Calculated properties

Crystal & Symmetry & Case & Theory & Remark & Result \\
\hline
As1 Cd1 F1 Mg1 O4 & C2/c & - & DFT-r2SCAN & doubtful & reciprocal of the direction-averaged inverse hole effective mass 4.620 m0 \\
As1 Ca2 Li1 O1 & P4/mmm & - & DFT-PBEsol & - & reciprocal of the direction-averaged inverse hole effective mass 0.133 m0; Hill shear modulus 54.33 GPa; modulus of elasticity (Hill average) 128.6 GPa; C$_{11}$ 152.2 GPa; C$_{12}$ 33.57 GPa \\
Cs2 K2 Mg4 P3 Sb1 & I4mm & - & mTASK & - & reciprocal of the direction-averaged inverse hole effective mass 0.860 m0 \\
Hg1 Mg2 Se4 Zn1 & R3m & - & DFT-PBEsol & - & reciprocal of the direction-averaged inverse hole effective mass 0.218 m0; Hill shear modulus 16.18 GPa; modulus of elasticity (Hill average) 43.93 GPa; C$_{11}$ 77.67 GPa; C$_{12}$ 39.75 GPa \\
Ge1 Hf2 O8 Si1 & C222 & - & DFT-PBEsol & doubtful & reciprocal of the direction-averaged inverse hole effective mass 5.691 m0 \\
InGa4P2As3 & I-4m2 & - & DFT-PBEsol & - & reciprocal of the direction-averaged inverse hole effective mass 0.102 m0 \\
Li2B2STe2Se & C2 & - & revTPSS & - & reciprocal of the direction-averaged inverse hole effective mass 0.346 m0 \\
Bi2 Mg1 O6 & P$\bar{3}$1m & - & DFT-r2SCAN & doubtful & reciprocal of the direction-averaged inverse hole effective mass 3.994 m0 \\
Li1 Sb1 Sr1 & P4/nmm & - & DFT (LDA) & doubtful & reciprocal of the direction-averaged inverse hole effective mass 0.244 m0 \\
Cd1 Ge1 K2 Se4 & I$\bar{4}$2m & - & MGGAC & - & reciprocal of the direction-averaged inverse hole effective mass 1.022 m0 \\
Y2In2AlN5 & R-3m & - & DFT (LDA) & - & reciprocal of the direction-averaged inverse hole effective mass 0.608 m0 \\
Br1 Cl5 Cs2 Sn2 & Cm & - & TASK & - & reciprocal of the direction-averaged inverse hole effective mass 0.980 m0 \\
MgSbAs & I212121 & - & HSE12s & - & reciprocal of the direction-averaged inverse hole effective mass 0.304 m0; Hill shear modulus 18.43 GPa; modulus of elasticity (Hill average) 47.04 GPa; Γ-point frequency of the computational cell's topmost phonon branch 273.0 cm-1; ΔE$_{mix}$ vs. I4122 MgAs$_{2}$ and I4122 MgSb$_{2}$ 2.072 meV/atom; isotropic Poisson ratio (VRH) 0.276 \\
Cs3KRb2Au3Cl3 & Cm & - & r2SCAN+D4 & doubtful & reciprocal of the direction-averaged inverse hole effective mass 3.458 m0 \\
TlIn3F4 & I4mm & - & LMBJ & - & reciprocal of the direction-averaged inverse hole effective mass 0.578 m0 \\
Bi2 O4 Sr3 Te2 & R$\bar{3}$m & - & mTASK & - & reciprocal of the direction-averaged inverse hole effective mass 0.275 m0 \\
Ca1 O8 Sc4 Sr1 & F$\bar{4}$3m & - & DFT-r2SCAN & - & reciprocal of the direction-averaged inverse hole effective mass 1.603 m0; Γ-point frequency of the computational cell's topmost phonon branch 648.2 cm-1; ΔE$_{mix}$ vs. Fd$\bar{3}$m CaSc$_{2}$O$_{4}$ and Fd$\bar{3}$m SrSc$_{2}$O$_{4}$ 3.454 meV/atom \\
B2 Li2 O6 Zr1 & R$\bar{3}$m & - & mBJ & - & reciprocal of the direction-averaged inverse hole effective mass 1.944 m0 \\
Cl4 F2 Ge1 Rb2 & C2/m & - & DFT-PBEsol & doubtful & reciprocal of the direction-averaged inverse hole effective mass 1.513 m0 \\
Al1 Ga1 Hg1 Se1 Te3 & P1 & - & LAK & - & reciprocal of the direction-averaged inverse hole effective mass 0.319 m0 \\
Ga1 In3 N5 Y1 & R3m & - & SOGGA & doubtful: the gap is so narrow that the bands may be inverted & reciprocal of the direction-averaged inverse hole effective mass 0.424 m0 \\
Ge2 H6 Na1 Rb1 & Pm & - & DFT-PBEsol & - & reciprocal of the direction-averaged inverse hole effective mass 1.243 m0; Hill shear modulus 6.82 GPa; modulus of elasticity (Hill average) 16.28 GPa; isotropic Poisson ratio (VRH) 0.194; longitudinal acoustic velocity (polycrystalline average) 2.579 km s⁻¹ \\
AuAlSe2 & P2/c & - & DFT-PBEsol & - & reciprocal of the direction-averaged inverse hole effective mass 0.371 m0; Hill shear modulus 24.69 GPa; modulus of elasticity (Hill average) 65.62 GPa; Γ-point frequency of the computational cell's topmost phonon branch 375.8 cm-1; isotropic Poisson ratio (VRH) 0.329; longitudinal acoustic velocity (polycrystalline average) 3.624 km s⁻¹ \\
Cs4AuLiAs2 & C2/m & - & PBEsol+D3(BJ) & doubtful & reciprocal of the direction-averaged inverse hole effective mass 0.911 m0 \\
Hf1 O7 Si2 Sr1 & Cmcm & - & r2SCAN+D3(BJ) & doubtful & reciprocal of the direction-averaged inverse hole effective mass 3.986 m0 \\
Pb5 S1 Se3 Te1 & R3m & - & AM05 & doubtful & reciprocal of the direction-averaged inverse hole effective mass 0.127 m0 \\
Ge1 Mg1 S2 & P6$_{3}$mc & - & DFT (LDA) & - & reciprocal of the direction-averaged inverse hole effective mass 0.815 m0 \\
Mg1 O3 Pt1 & Cmcm & - & DFT-PBEsol & doubtful & reciprocal of the direction-averaged inverse hole effective mass 1.785 m0 \\
Ag2 B1 Ga1 Se4 & I$\bar{4}$ & - & DFT-PBEsol & doubtful & reciprocal of the direction-averaged inverse hole effective mass 0.632 m0 \\
Al1 Ge1 Sb1 Se1 & P3m1 & - & rev-vdW-DF2 & - & reciprocal of the direction-averaged inverse hole effective mass 0.278 m0; Hill shear modulus 15.85 GPa; modulus of elasticity (Hill average) 39.61 GPa; C$_{11}$ 86.14 GPa; C$_{12}$ 20.33 GPa \\
Br2 Ca1 Hg1 & R$\bar{3}$m & - & MS-PBEl & doubtful: it relaxed to a cell whose proportions differ from the given one's by over 8% & reciprocal of the direction-averaged inverse hole effective mass 1.716 m0 \\
B1 SrO & - & 4 GPa & LDA (VWN) & doubtful & reciprocal of the direction-averaged inverse hole effective mass 0.801 m0 \\